Simulation summary

r²SCAN+rVV10 predicts that Ga substituting for Ni in L12 Ni3Fe (Pm-3m) (1 in 24) (remark: doubtful: it includes the strain energy of another functional's geometry) has an energy of substitution of -0.15 eV.
HSE06 predicts that In2Al3P4Sb(11-20) surface (R3m) (slab thickness = 4.1 Å) has an ionization potential (IP) of 6.04 eV.